crystal  symmetry  functional  result
Hf4Ti3  P63/m  r²SCAN  unscreened plasma energy of free electrons 2.77 eV; least unscreened plasma energy over polarisations 2.47 eV; lowest plasmon 9.66 eV; sunlight absorbed by an opaque piece 41 %; daylight through a 10 nm film 18 %; width of hyperbolic range 0.00 eV
MgPd2Sn  P4/mmm  r²SCAN  unscreened plasma energy of free electrons 7.35 eV; least unscreened plasma energy over polarisations 6.99 eV; lowest plasmon 11.55 eV; plasmonic quality −ε1/ε2 at 633 nm 1.3; sunlight absorbed by an opaque piece 30 %; daylight through a 10 nm film 50 %
CuGaAl2  P4/mmm  r²SCAN  unscreened plasma energy of free electrons 10.03 eV; least unscreened plasma energy over polarisations 8.95 eV; lowest plasmon 15.36 eV; plasmonic quality −ε1/ε2 at 633 nm 1.2; sunlight absorbed by an opaque piece 15 %; daylight through a 10 nm film 9 %
Pt6Bi2As  C2/m  r²SCAN  unscreened plasma energy of free electrons 3.63 eV; least unscreened plasma energy over polarisations 3.12 eV; sunlight absorbed by an opaque piece 39 %; daylight through a 10 nm film 17 %; width of hyperbolic range 0.00 eV; mean interband ε2 from 800 to 2500 nm 44
Ba3Mg3Ag8  Immm  r²SCAN  unscreened plasma energy of free electrons 3.68 eV; least unscreened plasma energy over polarisations 3.14 eV; lowest plasmon 7.96 eV; plasmonic quality −ε1/ε2 at 633 nm 0.96; sunlight absorbed by an opaque piece 29 %; daylight through a 10 nm film 36 %
BaCaPd10  Pmmm  r²SCAN  unscreened plasma energy of free electrons 4.16 eV; least unscreened plasma energy over polarisations 3.69 eV; lowest plasmon 7.55 eV; plasmonic quality −ε1/ε2 at 633 nm 0.46; sunlight absorbed by an opaque piece 36 %; daylight through a 10 nm film 28 %
Sr2ZnAl2  C2/m  r²SCAN  unscreened plasma energy of free electrons 2.83 eV; least unscreened plasma energy over polarisations 2.33 eV; lowest plasmon 11.08 eV; plasmonic quality −ε1/ε2 at 633 nm 0.21; sunlight absorbed by an opaque piece 43 %; daylight through a 10 nm film 29 %
Hf3CP  Cmcm  r²SCAN  unscreened plasma energy of free electrons 3.36 eV; least unscreened plasma energy over polarisations 2.83 eV; lowest plasmon 19.98 eV; sunlight absorbed by an opaque piece 47 %; daylight through a 10 nm film 28 %; width of hyperbolic range 0.00 eV
Hf2Co2PdAl5  P4/mbm  r²SCAN  unscreened plasma energy of free electrons 3.16 eV; lowest plasmon 17.09 eV; plasmonic quality −ε1/ε2 at 633 nm 0.20; sunlight absorbed by an opaque piece 41 %; daylight through a 10 nm film 25 %; width of hyperbolic range 0.00 eV
Pd2CuAl3  P4/mmm  r²SCAN  unscreened plasma energy of free electrons 7.01 eV; least unscreened plasma energy over polarisations 6.09 eV; lowest plasmon 17.80 eV; plasmonic quality −ε1/ε2 at 633 nm 0.35; sunlight absorbed by an opaque piece 32 %; daylight through a 10 nm film 32 %
Hf2RuSi2  Immm  r²SCAN  unscreened plasma energy of free electrons 3.64 eV; least unscreened plasma energy over polarisations 2.76 eV; lowest plasmon 19.96 eV; plasmonic quality −ε1/ε2 at 633 nm 0.10; sunlight absorbed by an opaque piece 44 %; daylight through a 10 nm film 27 %
VPt2Al4  R-3m  r²SCAN  unscreened plasma energy of free electrons 4.71 eV; least unscreened plasma energy over polarisations 3.80 eV; lowest plasmon 18.98 eV; sunlight absorbed by an opaque piece 49 %; daylight through a 10 nm film 38 %; width of hyperbolic range 0.00 eV
Sr2Pt4ZnSb3  P-4m2  r²SCAN  unscreened plasma energy of free electrons 4.31 eV; least unscreened plasma energy over polarisations 3.57 eV; lowest plasmon 13.34 eV; plasmonic quality −ε1/ε2 at 633 nm 0.11; sunlight absorbed by an opaque piece 44 %; daylight through a 10 nm film 34 %
MgCu2Zn  Fm-3m  r²SCAN  unscreened plasma energy of free electrons 9.01 eV; lowest plasmon 12.91 eV; plasmonic quality −ε1/ε2 at 633 nm 3.0; sunlight absorbed by an opaque piece 20 %; daylight through a 10 nm film 54 %; mean interband ε2 from 800 to 2500 nm 8.3
Cu2HfGa  Fm-3m  r²SCAN  unscreened plasma energy of free electrons 5.91 eV; lowest plasmon 15.58 eV; interband onset 0.57 eV; sunlight absorbed by an opaque piece 48 %; daylight through a 10 nm film 26 %; mean interband ε2 from 800 to 2500 nm 6.7
Ti4VBi2  I4/mcm  r²SCAN  unscreened plasma energy of free electrons 2.14 eV; least unscreened plasma energy over polarisations 1.69 eV; lowest plasmon 16.50 eV; sunlight absorbed by an opaque piece 45 %; daylight through a 10 nm film 19 %; width of hyperbolic range 0.00 eV
Ba2MgReN4  P21/m  r²SCAN  unscreened plasma energy of free electrons 2.19 eV; least unscreened plasma energy over polarisations 1.59 eV; lowest plasmon 10.99 eV; sunlight absorbed by an opaque piece 77 %; daylight through a 10 nm film 87 %; width of hyperbolic range 0.00 eV
HfRuPt2  P4/mmm  r²SCAN  unscreened plasma energy of free electrons 4.95 eV; least unscreened plasma energy over polarisations 4.59 eV; lowest plasmon 13.93 eV; sunlight absorbed by an opaque piece 43 %; daylight through a 10 nm film 21 %; width of hyperbolic range 0.00 eV
BaRh2Ge2  Fddd  r²SCAN  unscreened plasma energy of free electrons 3.11 eV; least unscreened plasma energy over polarisations 2.51 eV; lowest plasmon 12.11 eV; sunlight absorbed by an opaque piece 51 %; daylight through a 10 nm film 41 %; width of hyperbolic range 0.00 eV
BaAu2SnSb  I-4m2  r²SCAN+rVV10  unscreened plasma energy of free electrons 3.92 eV; least unscreened plasma energy over polarisations 3.32 eV; lowest plasmon 11.47 eV; plasmonic quality −ε1/ε2 at 633 nm 0.64; sunlight absorbed by an opaque piece 38 %; daylight through a 10 nm film 45 %
CeNiB4  I4/mmm  r²SCAN  unscreened plasma energy of free electrons 2.04 eV; least unscreened plasma energy over polarisations 1.98 eV; lowest plasmon 17.60 eV; plasmonic quality −ε1/ε2 at 633 nm 0.06; sunlight absorbed by an opaque piece 46 %; daylight through a 10 nm film 30 %
LaIr  Pnma  r²SCAN  unscreened plasma energy of free electrons 2.37 eV; least unscreened plasma energy over polarisations 1.87 eV; lowest plasmon 10.91 eV; sunlight absorbed by an opaque piece 40 %; daylight through a 10 nm film 14 %; width of hyperbolic range 0.00 eV
EuCu3Mn4O12  Im-3  r²SCAN+U  unscreened plasma energy of free electrons 1.96 eV; sunlight absorbed by an opaque piece 74 %; daylight through a 10 nm film 65 %; mean interband ε2 from 800 to 2500 nm 1.8
AuSnSe  Pnma  r²SCAN+rVV10  unscreened plasma energy of free electrons 3.54 eV; least unscreened plasma energy over polarisations 2.37 eV; lowest plasmon 14.66 eV; sunlight absorbed by an opaque piece 46 %; daylight through a 10 nm film 24 %; width of hyperbolic range 0.00 eV
La2Zn4In3Al  P-4m2  r²SCAN  unscreened plasma energy of free electrons 4.57 eV; least unscreened plasma energy over polarisations 3.97 eV; lowest plasmon 12.35 eV; plasmonic quality −ε1/ε2 at 633 nm 0.07; sunlight absorbed by an opaque piece 41 %; daylight through a 10 nm film 20 %
1H-CaAlSi  -  r²SCAN  unscreened plasma energy of free electrons 4.34 eV; least unscreened plasma energy over polarisations 3.56 eV; lowest plasmon 0.96 eV; interband onset 0.96 eV; width of clear window above plasmon 0.00 eV; sunlight absorbed by an opaque piece 55 %
YPd9In2  P4/mmm  r²SCAN  unscreened plasma energy of free electrons 4.01 eV; least unscreened plasma energy over polarisations 3.30 eV; sunlight absorbed by an opaque piece 40 %; daylight through a 10 nm film 17 %; width of hyperbolic range 0.00 eV; mean interband ε2 from 800 to 2500 nm 35
MgMnZn4  F-43m  r²SCAN  unscreened plasma energy of free electrons 3.80 eV; lowest plasmon 12.76 eV; plasmonic quality −ε1/ε2 at 633 nm 0.25; sunlight absorbed by an opaque piece 33 %; daylight through a 10 nm film 15 %; mean interband ε2 from 800 to 2500 nm 60
Mg2ZnGa  P4/mmm  r²SCAN  unscreened plasma energy of free electrons 9.19 eV; least unscreened plasma energy over polarisations 9.04 eV; lowest plasmon 12.66 eV; plasmonic quality −ε1/ε2 at 633 nm 1.6; sunlight absorbed by an opaque piece 16 %; daylight through a 10 nm film 19 %
Co2AuS4  Fd-3m  r²SCAN  unscreened plasma energy of free electrons 2.78 eV; lowest plasmon 0.85 eV; width of clear window above plasmon 0.00 eV; sunlight absorbed by an opaque piece 55 %; daylight through a 10 nm film 27 %; mean interband ε2 from 800 to 2500 nm 11
Ti4TaCo5  P4/mmm  r²SCAN  unscreened plasma energy of free electrons 3.89 eV; least unscreened plasma energy over polarisations 3.29 eV; lowest plasmon 16.18 eV; sunlight absorbed by an opaque piece 48 %; daylight through a 10 nm film 21 %; width of hyperbolic range 0.00 eV
Sr2Pd3PtIn4  P-4m2  r²SCAN  unscreened plasma energy of free electrons 4.69 eV; least unscreened plasma energy over polarisations 3.33 eV; lowest plasmon 10.44 eV; plasmonic quality −ε1/ε2 at 633 nm 1.1; sunlight absorbed by an opaque piece 30 %; daylight through a 10 nm film 41 %